DFT-r2SCAN gives an O atom (bonded to 1 In and 2 Ga; 3.86 Å from the defect) at an O vacancy holding two H (charge +2; as one H on metal and a hydroxyl; the missing O was bonded to 3 In and 1 Zn; nearest metals In at 1.8 Å, Zn at 2.0 Å, In at 2.4 Å, In at 2.6 Å and Ga at 3.5 Å) in amorphous InGaZnO4 (remark: such values missed their lab check; a learned potential made the glass; includes a lasting rearrangement of the glass) a quadrupole coupling C_Q of ¹⁷O of 4.69 MHz and a field-gradient asymmetry η of 0.37.